First-principles data

crystal, space group, method, result
C₃₀H₂₄MnN₄O₈, "P1̄, triclinic", r2SCAN+rVV10, principal EFG component V_zz at the Mn site 2.22 ×10²¹ V/m²; asymmetry parameter η of the Mn EFG tensor 0.74; unsigned quadrupole coupling constant (QCC) of Mn 17.7 MHz; highest ν_NQR(Mn) 4.90 MHz
Mg3Ag4Ga, Immm, DFT (r2SCAN), hyperbolic bandwidth 0.00 eV; mean imaginary part of the interband dielectric function from 800 to 2500 nm 36